Simulation summary

Compound, Case, Functional, Remark, "Reactant-complex free energy at 25 °C, referenced to the free reactants [kJ/mol]", Free energy of the Si–O bond-forming transition state TS1 relative to the isolated reactants at 25 °C [kJ/mol], Gibbs free energy at 25 °C of adduct intermediate Int1 referenced to the infinitely separated reactants [kJ/mol], Gibbs energy ΔG of the 2nd intermediate (addition complex) relative to the infinitely separated reactants at 25 °C [kJ/mol], Gibbs free energy of the third transition state (Si–F cleavage with 2 H transfers) relative to the separated reactants at 25 °C [kJ/mol], Free energy of the product complex with respect to the isolated reactants at 25 °C [kJ/mol]
aqueous cleavage of the Si-F bond of Si(OH)3-F by water (helped by NH4⁺), "3 further explicit waters, etchant at 1 mol/L, associative path", r2SCAN-D4/SMD//B3LYP-D4, this method missed its lab check, 7.4, 41.3, 33.4, 37.1, 63.5, 25.4